Simulation summary

According to one-shot HSE06 on r²SCAN+rVV10 orbitals and geometries, a free-standing (101) film of 6 cation layers cut from tetragonal (P42/nmc) Hf0.5Zr0.5O2 (indexed on a 3.6 × 3.6 × 5.2 Å cell, Hf and Zr in alternate planes, bare, doped with 1 Mg for Hf and 1 O vacancy per 45 Å² cell, dopants in the outermost cation layer) (remark: the same calculation in r2SCAN+rVV10 missed its lab check; the doped film is only metastable; includes the doped film's leaving its phase with the dopants in the middle) has an E_seg (vs. film center, < 0 favorable) of 0.046 eV per Mg.
According to PBEsol on r²SCAN+rVV10 geometries, a free-standing (110) film of 6 cation layers cut from rutile (P42/mnm) TiO2 (2×1 cell, bare, doped with 1 Mg for Ti and 1 O vacancy per 38 Å² cell, dopants in the second cation layer) (remark: the same calculation in r2SCAN+rVV10 missed its lab check) has an E_seg (vs. film center, < 0 favorable) of 0.076 eV per Mg.